DFT results

Q: What does r²SCAN give for a disordered solid solution of CaₓLa₁₋ₓNi₂Ge₂ (x = 0.75) (space group I4/mmm, #139)?
A: The ΔHf is -0.59 eV atom⁻¹.

Q: What does r2SCAN+rVV10 give for a random alloy of Pb0.756Cd0.244S (space group Fm-3m)?
A: The ΔHf is -0.67 eV atom⁻¹.

Q: What does r2SCAN+rVV10 give for Ce₃IBr₇ (space group P3m1, #156)?
A: The ΔHf is -1.98 eV atom⁻¹.

Q: What does r²SCAN give for HgCu₂SiS₄ (space group Pmn2₁, #31)?
A: The ΔHf is -0.49 eV atom⁻¹.

Q: What does r2SCAN+rVV10 give for indium antimony telluride (space group Immm, #71)?
A: The ΔHf is -0.32 eV atom⁻¹.

Task: estimate the r2SCAN+U result for a disordered solid solution of Ca(CrₓAl₁₋ₓ)₂O₄ (x = 0.25) (space group Pnma, #62).
Answer: ΔHf -3.21 eV atom⁻¹

Q: What does r2SCAN+rVV10 give for Sn2Se3S (space group R-3m)?
A: The ΔHf is -0.45 eV atom⁻¹.

Q: What does r2SCAN+rVV10 give for a random alloy of AgIn0.1Ga0.9Te2 (space group I-42d)?
A: The ΔHf is -0.30 eV atom⁻¹.

Q: What does r²SCAN give for a disordered solid solution of (VₓNb₁₋ₓ)₂B₃ (x = 0.75) (space group Cmcm, #63)?
A: The ΔHf is -0.81 eV atom⁻¹.

Q: What does r2SCAN+U give for a disordered solid solution of YCrₓMn₁₋ₓO₃ (x = 0.5) (space group Pnma, #62)?
A: The ΔHf is -3.12 eV atom⁻¹.

Task: estimate the r²SCAN result for SnPt₂Y (space group P6₃/mmc, #194).
Answer: ΔHf -1.08 eV atom⁻¹

Task: estimate the r²SCAN result for stannite Cu2CdGeSe4 (space group I-42m).
Answer: ΔHf -0.42 eV atom⁻¹

Q: What does r²SCAN give for a disordered solid solution of Sn₁₋ₓSiₓ (x = 0.067) (space group Fd3̄m, #227)?
A: The ΔHf is 0.03 eV atom⁻¹.

Q: What does r2SCAN+U give for a disordered solid solution of VAlO₃ (space group C2/c, #15)?
A: The ΔHf is -2.92 eV atom⁻¹.

Q: What does r²SCAN give for CoSi₃P₃ (space group P2₁, #4)?
A: The ΔHf is -0.32 eV atom⁻¹.

Task: estimate the r2SCAN+rVV10 result for RbC4O3SF9 (space group P21/c).
Answer: ΔHf -1.66 eV atom⁻¹

Q: What does r²SCAN give for a disordered solid solution of ZnGe(As₁₋ₓPₓ)₂ (x = 0.107) (space group I4̄2d, #122)?
A: The ΔHf is -0.23 eV atom⁻¹.

Task: estimate the r2SCAN+U result for delafossite silver iron oxide (space group R3̄m, #166).
Answer: ΔHf -1.17 eV atom⁻¹

Q: What does r2SCAN+U give for a disordered solid solution of NiₓCu₁₋ₓNb₂O₆ (x = 0.667) (space group Pbcn, #60) (remark: The cell didn't keep the structure that is given, since the atoms of one kind of site moved 0.08 Å together, so its values are those of a distorted form)?
A: The ΔHf is -2.60 eV atom⁻¹.

Q: What does r²SCAN give for a disordered solid solution of Cu₂MgSiSe₂.₅S₁.₅ (space group Pmn2₁, #31)?
A: The ΔHf is -0.71 eV atom⁻¹.

Task: estimate the r2SCAN+U result for a disordered solid solution of LuₓY₁₋ₓVO₃ (x = 0.875) (space group Pnma, #62).
Answer: ΔHf -3.26 eV atom⁻¹

Q: What does r2SCAN+rVV10 give for a disordered solid solution of PbₓSc₁₋ₓS (x = 0.733) (space group Fm3̄m, #225) (remark: The cell didn't keep the structure that is given, since its atoms moved up to 1.2 Å from their sites and it was strained by 10%, so its values are those of a distorted form)?
A: The ΔHf is -1.03 eV atom⁻¹.

Q: What does r²SCAN give for Pd₂TlSe₃ (space group P3̄m1, #164)?
A: The ΔHf is -0.46 eV atom⁻¹.

Q: What does r2SCAN+rVV10 give for SrGe₂I₆ (space group C2/m, #12)?
A: The ΔHf is -0.83 eV atom⁻¹.